Simulation summary

Task: estimate the PBE0-D3(BJ) result for the gas-phase reaction Sb(nPr)Cl2 → SbCl2 + nPr.
Answer: reactant Sb-C distance to the leaving group 2.156 angstrom, total Wiberg-Mayer bond order to the leaving ligand 0.92, compliance-based force constant of the bond that breaks 196 N/m, q_Bader(leaving ligand) in the reactant -0.27 e and ΔE_elec for dissociation into unrelaxed fragments 271 kJ mol⁻¹

Q: What does PBE0-D3(BJ) give for the gas-phase reaction SbMe2(iBu) → SbMe2 + iBu?
A: The reactant Sb-C distance to the leaving group is 2.169 angstrom, the total Wiberg-Mayer bond order to the leaving ligand is 0.93, the compliance-based force constant of the bond that breaks is 199 N/m, the q_Bader(leaving ligand) in the reactant is -0.34 e and the ΔE_elec for dissociation into unrelaxed fragments is 276 kJ mol⁻¹.